RuCo3Si8 [R-3m], at 2.5 GPa by DFT-PBE => calculated bandgap energy 0.00 eV
Cs$_{4}$MnSn$_{2}$O$_{7}$ [P-1, No. 2] by DFT-r2SCAN => net spin moment 0.36 μ_B/atom